Calculated properties

Ca2Pd4Si3 (space group Cmce) by r2SCAN => product of resistivity and electron mean free path along the least favourable axis 18.0 ×10⁻¹⁶ Ω m²
Sr-Rh-Au compound Sr8RhAu2 (space group C2/m, no. 12) by r2SCAN => product of resistivity and electron mean free path along the least favourable axis 46.3 ×10⁻¹⁶ Ω m²